Simulation summary

| Crystal | Symmetry | System | Method | Remark | Result |
|---|---|---|---|---|---|
| RuWCN | Pmn2₁ | - | GGA-PBEsol | - | density of electronic states g(E) within roughly 0.2 eV on either side of the Fermi level 0.415 states/eV per atom |
| Rb2K2HgP2 | R-3m | - | r2SCAN meta-GGA | - | calculated min. direct gap 1.236 eV |
| Au3Sn6BiSb2 | C2/m | +0.75% uniaxial strain along [001] | HISS | - | volume per atom 25.8 A^3/atom |
| ScZr₄Zn | Cmmm | in the ScZr₄Mg lattice | r2SCAN meta-GGA | without LO-TO splitting | top zone-centre optical mode 199 1/cm |